Relaxed structures from a DFT study of the reaction O-H* + SiF4 → O-SiF3* + HF (first ligand exchange) on hydroxylated α-Al2O3(0001), with 15.3 bridging OH per nm²

They can include metastable forms, forms that only their symmetry keeps from distorting, and reference structures, such as a clean host or a free molecule. Many lattices were held, and may come from another functional. Learned potentials proposed many of the starting structures, and made any amorphous part.

A slab (49 Al, 4 F, 21 H, 84 O and 1 Si atoms), relaxed in r2SCAN+rVV10 with the first 35 atoms held:
159
Lattice="12.5758 0 0 -6.2879 10.891 0 0 0 25" pbc="T T F"
Al 0.001 0 6
Al 8.085 1.556 6
Al 3.594 3.112 6
Al -0.897 4.668 6
Al 7.187 6.224 6
Al 2.696 7.78 6
Al -1.796 9.335 6
O 11.002 0.59 6.137
O 1.299 1.069 6.137
O 3.871 1.453 6.137
O 6.511 2.146 6.137
O 9.383 2.625 6.137
O -0.621 3.009 6.137
O 2.019 3.702 6.137
O 4.892 4.181 6.137
O 7.464 4.565 6.137
O -2.472 5.258 6.137
O 0.401 5.737 6.137
O 2.972 6.121 6.137
O 5.612 6.814 6.137
O -4.091 7.293 6.137
O -1.519 7.677 6.137
O 1.121 8.369 6.137
O 3.994 8.848 6.137
O 6.565 9.233 6.137
O -3.37 9.925 6.137
O -0.498 10.404 6.137
O 2.074 10.789 6.137
Al 5.391 1.038 7.002
Al 0.899 2.594 7.002
Al 8.984 4.149 7.002
Al 4.492 5.705 7.002
Al 0.001 7.261 7.002
Al -4.491 8.817 7.002
Al 3.594 10.373 7.002
Al 2.697 0.52 7.28
Al 10.779 2.076 7.28
Al 6.288 3.629 7.279
Al 1.796 5.183 7.278
Al -2.693 6.741 7.277
Al 5.392 8.3 7.276
Al 0.897 9.856 7.278
O 4.279 0.066 8.277
O 6.79 0.558 8.274
O 9.598 0.929 8.278
O -0.217 1.624 8.275
O 2.294 2.12 8.281
O 5.106 2.49 8.277
O 7.866 3.18 8.28
O 10.377 3.671 8.273
O 0.616 4.043 8.279
O 3.375 4.734 8.281
O 5.884 5.228 8.279
O 8.696 5.6 8.274
O -1.113 6.289 8.275
O 1.401 6.776 8.277
O 4.203 7.152 8.281
O 6.97 7.847 8.276
O -3.089 8.339 8.274
O -0.278 8.708 8.274
O 2.486 9.399 8.281
O 4.992 9.891 8.282
O -4.769 10.269 8.27
Al 0.009 0.011 9.145
Al 7.186 6.224 9.142
Al 2.691 7.775 9.134
Al 8.084 1.553 9.155
Al 3.594 3.107 9.158
Al -0.901 4.663 9.15
Al -1.785 9.336 9.151
Al 5.386 1.038 9.612
Al 0.896 2.602 9.62
Al 8.972 4.149 9.609
Al 4.479 5.696 9.6
Al -0.005 7.251 9.606
Al -4.47 8.824 9.594
Al 3.591 10.374 9.61
O 8.3 7.188 10.45
O 1.314 8.259 10.443
O 6.588 9.476 10.434
O 8.365 0.114 10.464
O 11.185 0.471 10.467
O 1.108 0.965 10.459
O 3.86 1.675 10.452
O 6.694 2.033 10.458
O 9.189 2.518 10.46
O -0.636 3.229 10.453
O 2.207 3.607 10.489
O 4.684 4.079 10.469
O 7.444 4.798 10.46
O -2.298 5.148 10.455
O 0.205 5.624 10.457
O 2.972 6.319 10.498
O 5.783 6.72 10.457
O -1.516 7.902 10.455
O 3.82 8.716 10.479
O -3.177 9.814 10.458
O -0.674 10.296 10.46
Al 5.456 8.346 11.308
Al 2.697 0.509 11.401
Al 10.77 2.074 11.39
Al 6.267 3.63 11.391
Al 1.762 5.158 11.437
Al -2.689 6.746 11.383
Al 0.911 9.852 11.393
Al -0.022 0.038 11.723
Al 8.054 1.591 11.727
Al 3.57 3.114 11.732
Al -0.943 4.684 11.714
Al 7.195 6.246 11.706
Al 2.645 7.77 11.676
Al -1.806 9.358 11.717
O 5.12 2.648 12.543
O 5.952 5.199 12.535
H 4.666 6.268 12.496
O 6.958 0.427 12.604
O 9.594 1.102 12.565
O -0.441 1.542 12.624
O 2.42 1.975 12.559
O 7.632 3.125 12.606
O 10.504 3.556 12.594
O 0.572 4.211 12.569
O 8.708 5.767 12.555
O -1.334 6.213 12.61
O 1.551 6.66 12.563
H -0.585 6.835 12.626
O 4.268 7.204 12.6
O 6.765 7.775 12.581
O -2.946 8.228 12.587
H 7.516 8.395 12.64
O -0.262 8.873 12.56
O 2.315 9.267 12.622
O 5.133 9.739 12.57
H 3.056 9.9 12.642
O -4.783 10.42 12.563
O -2.223 10.864 12.617
H 4.788 0.623 12.672
H 0.306 2.168 12.658
H 8.381 3.744 12.656
O 3.157 4.572 12.777
H -1.693 3.301 13.441
H -2.592 7.955 13.439
H 5.511 9.454 13.408
H 7.316 0.187 13.463
H 9.769 1.353 13.474
H 2.622 1.861 13.494
H 5.257 2.888 13.467
H 0.709 4.458 13.494
H 6.011 4.948 13.467
H 8.884 5.967 13.475
H 1.587 6.5 13.513
H -0.116 9.138 13.47
H -4.59 10.671 13.468
H 4.24 7.315 13.57
Si 3.23 4.624 14.418
F 4.823 4.186 14.731
F 1.668 5.147 14.799
F 3.698 6.161 14.865
F 2.802 3.164 15.027

A slab (49 Al, 4 F, 21 H, 84 O and 1 Si atoms), relaxed in r2SCAN+rVV10 with the first 35 atoms held:
159
Lattice="12.5758 0 0 -6.2879 10.891 0 0 0 25" pbc="T T F"
Al 0.001 0 6
Al 8.085 1.556 6
Al 3.594 3.112 6
Al -0.897 4.668 6
Al 7.187 6.224 6
Al 2.696 7.78 6
Al -1.796 9.335 6
O 11.002 0.59 6.137
O 1.299 1.069 6.137
O 3.871 1.453 6.137
O 6.511 2.146 6.137
O 9.383 2.625 6.137
O -0.621 3.009 6.137
O 2.019 3.702 6.137
O 4.892 4.181 6.137
O 7.464 4.565 6.137
O -2.472 5.258 6.137
O 0.401 5.737 6.137
O 2.972 6.121 6.137
O 5.612 6.814 6.137
O -4.091 7.293 6.137
O -1.519 7.677 6.137
O 1.121 8.369 6.137
O 3.994 8.848 6.137
O 6.565 9.233 6.137
O -3.37 9.925 6.137
O -0.498 10.404 6.137
O 2.074 10.788 6.137
Al 5.39 1.038 7.002
Al 0.899 2.594 7.002
Al 8.984 4.149 7.002
Al 4.492 5.705 7.002
Al 0.001 7.261 7.002
Al -4.49 8.817 7.002
Al 3.594 10.373 7.002
Al 2.695 0.519 7.279
Al 10.78 2.075 7.279
Al 6.289 3.631 7.278
Al 1.797 5.187 7.279
Al -2.694 6.742 7.278
Al 5.39 8.299 7.279
Al 0.899 9.854 7.278
O 4.276 0.067 8.278
O 6.788 0.559 8.275
O 9.599 0.932 8.277
O -0.215 1.623 8.279
O 2.296 2.117 8.278
O 5.108 2.489 8.278
O 7.87 3.178 8.278
O 10.381 3.671 8.275
O 0.617 4.044 8.279
O 3.377 4.733 8.28
O 5.888 5.226 8.276
O 8.7 5.6 8.276
O -1.114 6.29 8.278
O 1.398 6.782 8.277
O 4.207 7.154 8.279
O 6.971 7.846 8.278
O -3.093 8.338 8.276
O -0.283 8.711 8.277
O 2.48 9.402 8.278
O 4.991 9.894 8.277
O -4.774 10.268 8.277
Al 0.002 -0.001 9.15
Al 8.086 1.554 9.149
Al 3.596 3.11 9.15
Al -0.897 4.666 9.148
Al 7.187 6.222 9.149
Al 2.695 7.778 9.15
Al -1.795 9.334 9.149
Al 5.389 1.038 9.606
Al 0.897 2.596 9.609
Al 8.981 4.149 9.605
Al 4.488 5.706 9.607
Al -0.002 7.262 9.606
Al -4.494 8.817 9.606
Al 3.591 10.372 9.607
O 8.361 0.12 10.459
O 11.187 0.477 10.464
O 1.111 0.965 10.463
O 3.866 1.677 10.454
O 6.7 2.033 10.459
O 9.198 2.519 10.461
O -0.623 3.233 10.458
O 2.206 3.593 10.476
O 4.701 4.077 10.468
O 7.462 4.789 10.457
O -2.289 5.145 10.461
O 0.211 5.63 10.458
O 2.968 6.338 10.466
O 5.799 6.701 10.459
O 8.298 7.187 10.461
O -1.52 7.901 10.459
O 1.307 8.258 10.46
O 3.805 8.74 10.46
O 6.564 9.457 10.459
O -3.186 9.813 10.462
O -0.685 10.299 10.461
Al 2.695 0.517 11.382
Al 10.781 2.072 11.383
Al 6.294 3.628 11.381
Al 1.789 5.186 11.389
Al -2.694 6.74 11.382
Al 5.392 8.296 11.381
Al 0.9 9.852 11.382
Al 12.554 0.018 11.719
Al 8.065 1.575 11.715
Al 3.577 3.127 11.718
Al -0.924 4.686 11.712
Al 7.165 6.243 11.715
Al 2.675 7.8 11.717
Al -1.82 9.354 11.715
O 5.126 2.644 12.537
O 4.218 7.318 12.545
O 6.942 0.442 12.606
H 4.824 0.6 12.632
O 9.606 1.099 12.563
O -0.423 1.541 12.624
O 2.453 2 12.607
H 0.331 2.157 12.644
O 7.662 3.096 12.623
O -2.043 3.553 12.604
H 8.416 3.712 12.647
O 0.619 4.217 12.563
O 6.037 5.108 12.594
H 3.94 5.278 12.612
O 8.706 5.766 12.561
O -1.323 6.209 12.619
O 1.534 6.672 12.582
H -0.57 6.827 12.632
O 6.761 7.762 12.622
O -2.943 8.221 12.603
H 7.515 8.378 12.647
O -0.279 8.883 12.565
O 2.271 9.318 12.624
O 5.14 9.776 12.6
H 3.028 9.931 12.647
O -4.767 10.436 12.563
O -2.22 10.877 12.62
O 3.19 4.653 12.665
H 7.349 0.153 13.427
H 2.858 1.709 13.43
H -1.64 3.267 13.429
H 6.411 4.831 13.435
H -2.542 7.933 13.429
H 5.522 9.482 13.432
H 9.771 1.365 13.468
H 5.317 2.807 13.46
H 0.747 4.497 13.47
H 8.872 6.026 13.467
H 1.826 6.437 13.465
H 4.413 7.492 13.466
H -0.123 9.163 13.468
H -4.601 10.699 13.468
F 4.3 5.7 15.033
F 3.709 3.153 15.056
F 1.805 4.965 15.131
Si 3.29 4.598 15.485
F 3.338 4.593 17.055

A slab (49 Al, 4 F, 21 H, 84 O and 1 Si atoms), relaxed in r2SCAN+rVV10 with the first 35 atoms held:
159
Lattice="12.5758 0 0 -6.2879 10.891 0 0 0 25" pbc="T T F"
Al 0.001 0 6
Al 8.085 1.556 6
Al 3.594 3.112 6
Al -0.897 4.668 6
Al 7.187 6.224 6
Al 2.696 7.78 6
Al -1.796 9.335 6
O 11.002 0.59 6.137
O 1.299 1.069 6.137
O 3.871 1.453 6.137
O 6.511 2.146 6.137
O 9.383 2.625 6.137
O -0.621 3.009 6.137
O 2.019 3.702 6.137
O 4.892 4.181 6.137
O 7.464 4.565 6.137
O -2.472 5.258 6.137
O 0.401 5.737 6.137
O 2.972 6.121 6.137
O 5.612 6.814 6.137
O -4.091 7.293 6.137
O -1.519 7.677 6.137
O 1.121 8.369 6.137
O 3.994 8.848 6.137
O 6.565 9.233 6.137
O -3.37 9.925 6.137
O -0.498 10.404 6.137
O 2.074 10.789 6.137
Al 5.391 1.038 7.002
Al 0.899 2.594 7.002
Al 8.984 4.149 7.002
Al 4.492 5.705 7.002
Al 0.001 7.261 7.002
Al -4.491 8.817 7.002
Al 3.594 10.373 7.002
Al 2.695 0.52 7.276
Al 10.778 2.076 7.276
Al 6.289 3.632 7.28
Al 1.799 5.188 7.277
Al -2.695 6.741 7.28
Al 5.39 8.296 7.279
Al 0.902 9.854 7.277
O 4.278 0.063 8.282
O 6.785 0.554 8.281
O 9.596 0.93 8.274
O -0.222 1.625 8.267
O 2.298 2.114 8.274
O 5.104 2.483 8.279
O 7.869 3.178 8.276
O 10.379 3.672 8.274
O 0.613 4.045 8.275
O 3.379 4.733 8.276
O 5.891 5.225 8.278
O 8.7 5.602 8.277
O -1.113 6.292 8.278
O 1.399 6.78 8.272
O 4.212 7.152 8.275
O 6.975 7.847 8.279
O -3.093 8.348 8.288
O -0.279 8.714 8.28
O 2.481 9.399 8.277
O 4.99 9.892 8.271
O -4.767 10.268 8.286
Al 12.564 0 9.139
Al 8.088 1.556 9.15
Al 2.702 7.772 9.15
Al -1.785 9.335 9.143
Al 3.593 3.115 9.152
Al -0.904 4.669 9.152
Al 7.189 6.223 9.155
Al 5.397 1.04 9.606
Al 0.884 2.615 9.591
Al 8.98 4.149 9.609
Al 4.496 5.699 9.611
Al 0.007 7.251 9.606
Al -4.49 8.818 9.615
Al 3.586 10.366 9.608
O 1.074 0.974 10.417
O -1.527 7.895 10.447
O 1.317 8.248 10.448
O 8.355 0.117 10.456
O 11.179 0.47 10.46
O 3.872 1.646 10.468
O 6.7 2.036 10.456
O 9.198 2.514 10.457
O -0.628 3.233 10.454
O 2.213 3.578 10.455
O 4.709 4.06 10.46
O 7.466 4.792 10.462
O -2.287 5.144 10.461
O 0.219 5.623 10.459
O 2.977 6.336 10.457
O 5.804 6.699 10.462
O 8.306 7.193 10.468
O 3.814 8.736 10.458
O 6.565 9.459 10.454
O -3.158 9.844 10.51
O -0.695 10.304 10.495
Al 2.608 0.558 11.283
Al 10.777 2.067 11.385
Al 6.3 3.631 11.4
Al 1.809 5.172 11.388
Al -2.693 6.728 11.4
Al 5.395 8.292 11.389
Al 0.924 9.831 11.384
Al 12.547 0.009 11.715
Al 8.064 1.574 11.715
Al 3.597 3.118 11.733
Al -0.914 4.681 11.719
Al 7.168 6.244 11.728
Al 2.683 7.788 11.72
Al -1.776 9.293 11.705
O 2.482 1.949 12.535
O -0.234 8.827 12.522
O -4.729 10.458 12.512
O 6.903 0.445 12.568
O 9.599 1.09 12.556
O -0.421 1.536 12.605
H 0.313 2.174 12.624
O 5.138 2.66 12.553
O 7.671 3.092 12.618
O -2.047 3.55 12.594
O 0.627 4.192 12.559
O 3.169 4.633 12.621
O 6.039 5.115 12.598
O 8.711 5.776 12.568
O -1.319 6.201 12.613
O 1.557 6.652 12.595
O 4.223 7.32 12.562
O 6.769 7.771 12.617
O -2.932 8.24 12.6
H 7.523 8.386 12.642
O 2.279 9.317 12.606
O 5.153 9.774 12.608
H 3.028 9.937 12.65
H 5.223 0.429 12.692
H 8.431 3.699 12.651
H 3.926 5.245 12.663
H -0.573 6.826 12.653
O -1.93 10.838 12.925
H -1.69 3.279 13.444
H 1.92 6.39 13.446
H -0.068 9.037 13.448
H 5.529 9.5 13.45
H -4.579 10.707 13.433
H 7.129 0.191 13.471
H 9.756 1.309 13.475
H 2.571 1.725 13.468
H 5.285 2.767 13.495
H 0.793 4.447 13.468
H 6.371 4.831 13.453
H 8.887 5.997 13.484
H 4.39 7.558 13.475
H -2.656 8.022 13.496
Si -1.983 10.791 14.646
F 2.709 0.424 14.744
F -0.402 10.267 14.813
F -2.474 9.359 15.213
F 4.751 1.325 15.266

A slab (49 Al, 3 F, 20 H, 84 O and 1 Si atoms), relaxed in r2SCAN+rVV10 with the first 35 atoms held:
157
Lattice="12.5758 0 0 -6.2879 10.891 0 0 0 25" pbc="T T F"
Al 0.001 0 6
Al 8.085 1.556 6
Al 3.594 3.112 6
Al -0.897 4.668 6
Al 7.187 6.224 6
Al 2.696 7.78 6
Al -1.796 9.335 6
O 11.002 0.59 6.137
O 1.299 1.069 6.137
O 3.871 1.453 6.137
O 6.511 2.146 6.137
O 9.383 2.625 6.137
O -0.621 3.009 6.137
O 2.019 3.702 6.137
O 4.892 4.181 6.137
O 7.464 4.565 6.137
O -2.472 5.258 6.137
O 0.401 5.737 6.137
O 2.972 6.121 6.137
O 5.612 6.814 6.137
O -4.091 7.293 6.137
O -1.519 7.677 6.137
O 1.121 8.369 6.137
O 3.994 8.848 6.137
O 6.565 9.233 6.137
O -3.37 9.925 6.137
O -0.498 10.404 6.137
O 2.074 10.789 6.137
Al 5.391 1.038 7.002
Al 0.899 2.594 7.002
Al 8.984 4.149 7.002
Al 4.492 5.705 7.002
Al 0.001 7.261 7.002
Al -4.491 8.817 7.002
Al 3.594 10.373 7.002
Al 2.696 0.519 7.277
Al 10.78 2.075 7.278
Al 6.289 3.631 7.278
Al 1.798 5.186 7.278
Al -2.694 6.742 7.279
Al 5.391 8.299 7.279
Al 0.899 9.856 7.277
O 4.278 0.066 8.277
O 6.789 0.559 8.276
O 9.598 0.932 8.277
O -0.215 1.623 8.277
O 2.297 2.115 8.273
O 5.108 2.487 8.276
O 7.87 3.178 8.278
O 10.38 3.671 8.274
O 0.617 4.046 8.278
O 3.377 4.737 8.282
O 5.888 5.226 8.273
O 8.701 5.599 8.276
O -1.11 6.289 8.281
O 1.399 6.783 8.278
O 4.204 7.152 8.282
O 6.971 7.846 8.276
O -3.093 8.338 8.274
O -0.28 8.71 8.278
O 2.477 9.403 8.277
O 4.991 9.895 8.275
O -4.774 10.268 8.275
Al 0.002 0 9.149
Al 3.596 3.108 9.147
Al -0.898 4.664 9.15
Al 7.186 6.222 9.148
Al 2.692 7.783 9.144
Al -1.794 9.334 9.147
Al 8.086 1.556 9.152
Al 5.391 1.037 9.607
Al 0.896 2.593 9.605
Al 8.981 4.15 9.607
Al 4.488 5.705 9.61
Al -0.001 7.263 9.608
Al -4.493 8.819 9.604
Al 3.593 10.378 9.607
O 8.362 0.119 10.463
O 11.188 0.481 10.461
O 1.113 0.965 10.459
O 3.872 1.676 10.458
O 6.698 2.032 10.464
O 9.198 2.52 10.463
O -0.624 3.239 10.451
O 2.212 3.583 10.454
O 4.708 4.074 10.46
O 7.463 4.789 10.458
O -2.283 5.148 10.461
O 0.227 5.643 10.48
O 2.952 6.342 10.482
O 5.801 6.701 10.453
O 8.297 7.187 10.456
O -1.524 7.9 10.454
O 1.309 8.254 10.472
O 3.809 8.741 10.451
O 6.565 9.46 10.454
O -3.186 9.815 10.458
O -0.683 10.297 10.458
Al 2.695 0.519 11.383
Al 10.784 2.079 11.384
Al 6.294 3.628 11.386
Al 1.808 5.157 11.383
Al -2.704 6.741 11.377
Al 5.404 8.301 11.379
Al 0.899 9.853 11.388
Al 12.554 0.022 11.718
Al 8.067 1.574 11.722
Al 3.582 3.126 11.714
Al -0.916 4.698 11.719
Al 7.162 6.243 11.716
Al 2.701 7.805 11.7
Al -1.823 9.359 11.71
O 0.633 4.23 12.532
O 4.243 7.324 12.518
O -0.282 8.873 12.546
O 6.94 0.437 12.601
H 4.822 0.601 12.644
O 9.61 1.106 12.564
O -0.419 1.548 12.616
O 2.445 2.005 12.599
H 0.343 2.152 12.626
O 5.118 2.654 12.563
O 7.663 3.096 12.622
O -2.035 3.566 12.605
H 8.416 3.713 12.647
O 3.171 4.652 12.609
O 6.038 5.111 12.6
H 3.923 5.271 12.633
O 8.705 5.767 12.557
O -1.325 6.227 12.615
H -0.634 6.91 12.579
O 6.771 7.768 12.614
O -2.949 8.226 12.594
H 7.53 8.378 12.639
O 2.275 9.306 12.629
O 5.137 9.782 12.592
O -4.767 10.439 12.557
O -2.221 10.878 12.618
O 1.607 6.712 12.739
H 3.029 9.922 12.671
H 7.3 0.16 13.449
H 2.825 1.725 13.436
H -1.651 3.285 13.441
H 6.42 4.836 13.438
H -2.578 7.956 13.439
H 5.493 9.49 13.436
H 9.776 1.356 13.474
H 5.283 2.907 13.472
H 0.837 4.316 13.465
H 8.875 6.018 13.466
H 4.405 7.463 13.452
H -0.136 9.078 13.472
H -4.597 10.676 13.469
Si 1.612 6.753 14.319
F 0.619 7.82 14.94
F 1.155 5.383 14.978
F 3.011 7.076 14.983

A slab (49 Al, 3 F, 20 H, 84 O and 1 Si atoms), relaxed in r2SCAN+rVV10 with the first 35 atoms held:
157
Lattice="12.5758 0 0 -6.2879 10.891 0 0 0 25" pbc="T T F"
Al 0.001 0 6
Al 8.085 1.556 6
Al 3.594 3.112 6
Al -0.897 4.668 6
Al 7.187 6.224 6
Al 2.696 7.78 6
Al -1.796 9.335 6
O 11.002 0.59 6.137
O 1.299 1.069 6.137
O 3.871 1.453 6.137
O 6.511 2.146 6.137
O 9.383 2.625 6.137
O -0.621 3.009 6.137
O 2.019 3.702 6.137
O 4.892 4.181 6.137
O 7.464 4.565 6.137
O -2.472 5.258 6.137
O 0.401 5.737 6.137
O 2.972 6.121 6.137
O 5.612 6.814 6.137
O -4.091 7.293 6.137
O -1.519 7.677 6.137
O 1.121 8.369 6.137
O 3.994 8.848 6.137
O 6.565 9.233 6.137
O -3.37 9.925 6.137
O -0.498 10.404 6.137
O 2.074 10.789 6.137
Al 5.391 1.038 7.002
Al 0.899 2.594 7.002
Al 8.984 4.149 7.002
Al 4.492 5.705 7.002
Al 0.001 7.261 7.002
Al -4.491 8.817 7.002
Al 3.594 10.373 7.002
Al 2.695 0.519 7.28
Al 10.78 2.074 7.278
Al 6.289 3.63 7.278
Al 1.798 5.187 7.28
Al -2.695 6.742 7.275
Al 5.389 8.3 7.28
Al 0.901 9.854 7.277
O 4.28 0.066 8.281
O 6.787 0.557 8.277
O 9.6 0.932 8.274
O -0.212 1.626 8.279
O 2.297 2.121 8.283
O 5.109 2.488 8.279
O 7.868 3.176 8.278
O 10.378 3.67 8.272
O 0.619 4.047 8.284
O 3.376 4.73 8.283
O 5.885 5.221 8.276
O 8.695 5.597 8.272
O -1.115 6.29 8.275
O 1.399 6.781 8.279
O 4.204 7.15 8.279
O 6.971 7.849 8.273
O -3.091 8.338 8.273
O -0.282 8.71 8.278
O 2.478 9.401 8.275
O 4.994 9.898 8.273
O -4.77 10.271 8.275
Al 3.6 3.11 9.148
Al -0.903 4.665 9.142
Al 7.182 6.223 9.142
Al -1.795 9.332 9.144
Al 0.005 0.004 9.155
Al 8.089 1.552 9.15
Al 2.696 7.781 9.158
Al 5.395 1.032 9.609
Al 0.897 2.6 9.616
Al 8.97 4.145 9.603
Al 4.488 5.704 9.612
Al 0.001 7.263 9.599
Al -4.492 8.823 9.6
Al 3.601 10.373 9.605
O -2.299 5.145 10.45
O 5.805 6.702 10.449
O 8.3 7.184 10.437
O 3.813 8.738 10.44
O 6.574 9.471 10.448
O 8.366 0.121 10.452
O 11.193 0.485 10.459
O 1.119 0.972 10.469
O 3.867 1.672 10.455
O 6.696 2.03 10.464
O 9.192 2.518 10.459
O -0.63 3.239 10.454
O 2.203 3.602 10.503
O 4.693 4.075 10.48
O 7.454 4.787 10.458
O 0.195 5.642 10.464
O 2.969 6.313 10.479
O -1.518 7.893 10.465
O 1.313 8.24 10.467
O -3.175 9.812 10.456
O -0.668 10.284 10.47
Al 2.701 0.508 11.389
Al 10.775 2.072 11.384
Al 6.29 3.635 11.394
Al 1.755 5.201 11.393
Al -2.724 6.733 11.365
Al 5.416 8.32 11.384
Al 0.939 9.833 11.366
Al 12.558 0.028 11.733
Al 8.056 1.572 11.719
Al 3.585 3.11 11.708
Al -0.949 4.69 11.701
Al 7.166 6.255 11.704
Al 2.763 7.768 11.736
Al -1.804 9.342 11.704
O 5.128 2.652 12.542
O 8.689 5.758 12.546
O 6.947 0.406 12.606
H 4.847 0.583 12.634
O 9.598 1.104 12.559
O -0.429 1.555 12.622
O 2.476 1.984 12.623
O 7.65 3.097 12.622
O 10.511 3.56 12.594
O 0.576 4.253 12.57
O 6.02 5.145 12.604
O -1.384 6.2 12.625
H -0.779 6.952 12.648
O 4.302 7.404 12.563
O 6.808 7.788 12.582
O -2.955 8.228 12.573
H 7.568 8.394 12.603
O -0.261 8.807 12.596
O 2.287 9.297 12.594
O 5.127 9.796 12.57
O -4.758 10.442 12.558
O -2.193 10.856 12.62
H 0.316 2.179 12.661
H 8.412 3.703 12.652
O 3.163 4.608 12.715
H 4.6 6.497 12.706
O 1.68 6.633 12.664
H 3.051 9.9 12.652
H 0.89 7.144 12.873
H 7.372 0.135 13.425
H 2.881 1.68 13.442
H -1.677 3.287 13.43
H 5.356 9.416 13.423
H 9.781 1.332 13.471
H 5.305 2.788 13.473
H 0.648 4.585 13.469
H 6.389 4.893 13.456
H 8.872 5.993 13.456
H -2.669 7.98 13.455
H -0.148 9.2 13.466
H -4.61 10.664 13.478
Si 3.174 4.76 14.292
F 3.903 3.498 14.94
F 3.943 5.99 14.887
F 1.746 4.765 14.983

A slab (49 Al, 3 F, 20 H, 84 O and 1 Si atoms), relaxed in r2SCAN+rVV10 with the first 35 atoms held:
157
Lattice="12.5758 0 0 -6.2879 10.891 0 0 0 25" pbc="T T F"
Al 0.001 0 6
Al 8.085 1.556 6
Al 3.594 3.112 6
Al -0.897 4.668 6
Al 7.187 6.224 6
Al 2.696 7.78 6
Al -1.796 9.335 6
O 11.002 0.59 6.137
O 1.299 1.069 6.137
O 3.871 1.453 6.137
O 6.511 2.146 6.137
O 9.383 2.625 6.137
O -0.621 3.009 6.137
O 2.019 3.702 6.137
O 4.892 4.181 6.137
O 7.464 4.565 6.137
O -2.472 5.258 6.137
O 0.401 5.737 6.137
O 2.972 6.121 6.137
O 5.612 6.814 6.137
O -4.091 7.293 6.137
O -1.519 7.677 6.137
O 1.121 8.369 6.137
O 3.994 8.848 6.137
O 6.565 9.233 6.137
O -3.37 9.925 6.137
O -0.498 10.404 6.137
O 2.074 10.788 6.137
Al 5.39 1.038 7.002
Al 0.899 2.594 7.002
Al 8.984 4.149 7.002
Al 4.492 5.705 7.002
Al 0.001 7.261 7.002
Al -4.49 8.817 7.002
Al 3.594 10.373 7.002
Al 2.695 0.519 7.278
Al 10.779 2.075 7.279
Al 6.289 3.631 7.279
Al 1.797 5.187 7.279
Al -2.695 6.742 7.279
Al 5.391 8.299 7.279
Al 0.898 9.856 7.278
O 4.277 0.066 8.277
O 6.789 0.559 8.276
O 9.598 0.933 8.278
O -0.215 1.623 8.277
O 2.297 2.114 8.274
O 5.108 2.487 8.277
O 7.869 3.179 8.28
O 10.38 3.671 8.274
O 0.617 4.046 8.279
O 3.377 4.737 8.283
O 5.889 5.227 8.274
O 8.701 5.6 8.276
O -1.11 6.289 8.281
O 1.399 6.783 8.279
O 4.204 7.153 8.283
O 6.97 7.847 8.276
O -3.093 8.339 8.274
O -0.281 8.71 8.277
O 2.477 9.404 8.277
O 4.99 9.895 8.275
O -4.774 10.268 8.275
Al 0.002 -0.001 9.15
Al 3.596 3.108 9.148
Al -0.898 4.663 9.15
Al 7.186 6.222 9.148
Al 2.692 7.784 9.144
Al -1.795 9.334 9.147
Al 8.086 1.556 9.152
Al 5.391 1.037 9.607
Al 0.895 2.592 9.605
Al 8.981 4.151 9.607
Al 4.488 5.705 9.611
Al -0.001 7.263 9.608
Al -4.493 8.819 9.604
Al 3.593 10.378 9.607
O 8.362 0.119 10.462
O 11.188 0.481 10.461
O 1.113 0.964 10.46
O 3.872 1.675 10.458
O 6.698 2.032 10.464
O 9.198 2.521 10.464
O -0.625 3.239 10.451
O 2.211 3.581 10.455
O 4.708 4.073 10.461
O 7.463 4.789 10.459
O -2.283 5.148 10.461
O 0.227 5.643 10.481
O 2.953 6.342 10.483
O 5.801 6.702 10.452
O 8.296 7.188 10.457
O -1.523 7.899 10.455
O 1.31 8.255 10.472
O 3.809 8.742 10.451
O 6.565 9.459 10.455
O -3.185 9.815 10.458
O -0.683 10.297 10.459
Al 2.696 0.518 11.384
Al 10.784 2.08 11.385
Al 6.293 3.629 11.386
Al 1.808 5.156 11.383
Al -2.704 6.742 11.378
Al 5.404 8.302 11.381
Al 0.901 9.853 11.387
Al 12.555 0.023 11.719
Al 8.067 1.574 11.722
Al 3.581 3.124 11.715
Al -0.916 4.697 11.719
Al 7.161 6.244 11.716
Al 2.701 7.806 11.701
Al -1.821 9.358 11.712
O 0.634 4.229 12.532
O 4.244 7.327 12.517
O -0.279 8.871 12.547
O 6.943 0.436 12.603
H 4.821 0.602 12.645
O 9.61 1.106 12.564
O -0.42 1.549 12.618
O 2.445 2.004 12.599
H 0.342 2.155 12.628
O 5.117 2.654 12.563
O 7.662 3.097 12.623
O -2.035 3.566 12.605
H 8.414 3.715 12.647
O 3.17 4.651 12.61
O 6.037 5.111 12.602
H 3.925 5.266 12.63
O 8.704 5.767 12.558
O -1.324 6.227 12.615
H -0.633 6.909 12.579
O 6.771 7.768 12.614
O -2.949 8.226 12.594
H 7.527 8.38 12.64
O 2.277 9.307 12.628
O 5.137 9.785 12.591
O -4.766 10.437 12.557
O -2.22 10.877 12.619
O 1.61 6.711 12.741
H 3.032 9.923 12.665
H 7.307 0.156 13.447
H 2.82 1.727 13.439
H -1.654 3.288 13.443
H 6.42 4.836 13.439
H -2.579 7.957 13.44
H 5.481 9.496 13.44
H 9.777 1.354 13.474
H 5.281 2.909 13.472
H 0.825 4.327 13.466
H 8.874 6.019 13.467
H 4.413 7.441 13.452
H -0.127 9.077 13.471
H -4.595 10.671 13.47
Si 1.624 6.747 14.321
F 0.683 7.857 14.948
F 1.106 5.396 14.976
F 3.038 7.003 14.983
